First-principles data

When a surface O atom (bonded to 3 Zn; 2.8 Å below the adsorbate-free surface's top heavy atom; one of 2 alike) beside reacted SiHCl3 (split into Cl2HSi (on O) and Cl (on Zn)) on fluorinated wurtzite ZnO(10-10), with 11.9 F per nm² (coverage 0.75 per nm²) is calculated with r²SCAN ΔSCF on r²SCAN+rVV10 geometries (remark: its lab check passed, but had no case like this; the surface is metastable, as it has a lower form; other products may be lower), the O 1s BE (vs. E_vac of the adsorbate-free surface, one-point calibration to experiment) is 536.27 eV, the O 1s core-level shift with respect to the substrate line is -0.90 eV, the ΔBE_initial(O 1s) vs. substrate peak is -1.14 eV and the final-state contribution to the O 1s core-level shift relative to the substrate peak is 0.24 eV.

When a surface O atom (bonded to Zr, and to Al of the adsorbate; accepting an H bond from O; 0.3 Å above the adsorbate-free surface's top heavy atom) beside the adsorbed product of the step O-H* + AlMe2Cl → O-AlMeCl* + CH4 on ZrO₂(1̄11) (monoclinic, hydroxylated, bridging OH at 4.5 nm⁻²) (coverage 0.75 per nm²) is calculated with r²SCAN ΔSCF on r²SCAN+rVV10 geometries (remark: its lab check passed, but had no case like this; the product may have lower forms), the O 1s BE (vs. E_vac of the adsorbate-free surface, one-point calibration to experiment) is 534.09 eV, the O 1s core-level shift with respect to the substrate line is -0.57 eV, the ΔBE_initial(O 1s) vs. substrate peak is -0.99 eV and the final-state contribution to the O 1s core-level shift relative to the substrate peak is 0.42 eV.

When a surface O atom (bonded to Mo of the adsorbate; accepting an H bond from O; 0.9 Å above the adsorbate-free surface's top heavy atom) beside the adsorbed product of the step O-MoCl4* + H2O → O-MoCl3(OH)* + HCl (earlier: MoCl5 binds at O-H and loses Cl as HCl) on (1̄11)-oriented monoclinic HfO₂ after surface hydroxylation (2.3 × 10¹⁴ terminal and 2.3 × 10¹⁴ bridging OH groups/cm²) (coverage 0.76 per nm²) is calculated with PBEsol ΔSCF on r²SCAN+rVV10 geometries (remark: its lab check passed, but had no case like this; the product may have lower forms), the O 1s BE (vs. E_vac of the adsorbate-free surface, one-point calibration to experiment) is 536.48 eV and the O 1s core-level shift with respect to the substrate line is 1.13 eV.

We ran r²SCAN ΔSCF on r²SCAN+rVV10 geometries on a surface O atom (bonded to Si, and to Hf of the adsorbate; 0.3 Å below the adsorbate-free surface's top heavy atom) beside the adsorbed product of the step O-Hf(NEt2)3* + H2S → O-Hf(NEt2)2(SH)* + HNEt2 (earlier: Hf(NEt2)4 binds at O-H and loses NEt2 as HNEt2) on low-cristobalite SiO₂ (101) facet terminated by single silanols at 4.9/nm² (coverage 0.61 per nm²) (remark: its lab check passed, but had no case like this; the product may have lower forms) and found that its O 1s BE (vs. E_vac of the adsorbate-free surface, one-point calibration to experiment) is 536.37 eV, its O 1s core-level shift with respect to the substrate line is -1.60 eV, its ΔBE_initial(O 1s) vs. substrate peak is -0.89 eV and its final-state contribution to the O 1s core-level shift relative to the substrate peak is -0.71 eV.

We ran HSE06 ΔSCF on r²SCAN+rVV10 geometries on an O atom (bonded to Mo, and to Ti of the surface) of intact adsorbed MoO2Cl2 on hydroxylated anatase TiO2(001), with 4.7 terminal OH per nm² (coverage 0.78 per nm²) (remark: its lab check passed, but had no case like this; the real surface's full reconstruction is left out) and found that its O 1s BE (vs. E_vac of the adsorbate-free surface, one-point calibration to experiment) is 536.96 eV and its O 1s core-level shift with respect to the substrate line is 1.21 eV.

When an O atom (bonded to H and C, and to Zn of the surface; donating an H bond to S) of intact adsorbed MeOH on bare zinc-blende ZnS(110) (coverage 0.82 per nm²) is calculated with r²SCAN ΔSCF on r²SCAN+rVV10 geometries (remark: its lab check passed, but had no case like this), the O 1s BE (vs. E_vac of the adsorbate-free surface, one-point calibration to experiment) is 538.85 eV.

We ran HSE06 ΔSCF on r²SCAN+rVV10 geometries on a surface O atom (bonded to 2 Al, and to In of the adsorbate; 2.2 Å below the adsorbate-free surface's top heavy atom) beside the adsorbed product of the step O-H* + InMe3 → O-InMe2* + CH4 on amorphous Al2O3 with 7.2 OH per nm² (coverage 0.90 per nm²) (remark: its lab check passed, but had no case like this; one small patch, and a learned potential made the glass; the surface is metastable, as it has a lower form; the product may have lower forms) and found that its O 1s BE (vs. E_vac of the adsorbate-free surface, one-point calibration to experiment) is 536.02 eV and its O 1s core-level shift with respect to the substrate line is 0.03 eV.

When an O atom (bonded to 2 Si of the surface) of adsorbed atomic O on Si₀.₅Ge₀.₅(100)(2×1) surface with one chlorine atom bonded to each end of every dimer (coverage 0.82 per nm²) is calculated with r²SCAN ΔSCF on r²SCAN+rVV10 geometries (remark: one random arrangement of the alloy; a bond of the surface opens), the O 1s BE (vs. E_vac of the adsorbate-free surface, one-point calibration to experiment) is 537.17 eV.